Simulation summary

Task: estimate the transition-state theory on ωB97M-V//r2SCAN+rVV10 result for bis(ethylcyclopentadienyl)ruthenium adsorbed on a full inhibitor layer of octylphosphonic acid (bound by OctPO3H2 + OH* → PC8H18O3* + H2O; 0.7 per nm²) on model SiOCH: methylated a-SiO₂, 2.8 Si-CH₃ nm⁻², 1.4 OH nm⁻² (1.45 nm² cell, gas at 10 Pa) (remark: not checked against measurements; one patch of a glass that a learned potential made; the slab may have a lower form; with estimated vibrations).
Answer: log10 of the equilibrium fractional coverage by the intact molecule, ignoring reactions (250 °C) -5.3